Formula; Space group; Functional; Remark; Result
Ba₂NdUO₆; No. 12; DFT-HSE06; 4f levels left out; calculated Eg (direct) 3.90 eV
CaPt₂Al₉; No. 141; DFT-r2SCAN; -; "interband contribution to ε2 at 3 eV 17; interband contribution to ε2 at 5 eV 6.4"